DFT results

[TASK] GeMgO3 ilmenite, Pt incorporated on the Mg sublattice (Pt_Mg), site fraction 1/8: net spin moment of the cell = 2 μB, largest spin moment on one atom = 1.427 μB, median energy of the optical transitions = 12.71 eV
[r2SCAN] (010)-oriented Mg2O7Ta2 surface (P-1, #2), 10.3 Å thick: electron affinity = 2.37 eV